First-principles data

Crystal & Symmetry & System & Method & Computed band gap [eV] \\
\hline
antifluorite Li₂Po & - & - & HSE & 2.65 \\
BaCa₃Sb₂ & #129 & - & GGA-PBE & 0.00 \\
AuOF & #15 & - & HSE & 2.60 \\
AgTaF₆ & #132 & - & r²SCAN & 3.96 \\
ZnInIO₆ & #102 & - & HSE06+D3 & 2.69 \\
MAX-phase Hf₂SnN & - & - & r²SCAN & 0.00 \\
CsRbNiF₆ & #216 & - & DD-r²SCANH with spin-orbit coupling & 7.75 \\
ScCoSn & #62 & - & r²SCAN & 0.00 \\
ScOF & Pca21 & - & evGW0 & 7.95 \\
TlScF₆ & #148 & - & HSE & 5.83 \\
BaBe₂N₂ & #140 & start: r²SCAN & GW (G₀W₀@r²SCAN) & 2.71 \\
YTeI & Pmmn & - & HSE & 1.95 \\
NaLaS₂ & #10 & - & an optimally tuned hybrid with spin-orbit coupling & 3.51 \\
HgSeSO7 & P21 & - & HSE06+D3 & 3.90 \\
BaHF & #189 & - & vdW-DF-cx & 3.43 \\
BaRhGe3 & I4mm & - & GGA-PBE & 0.00 \\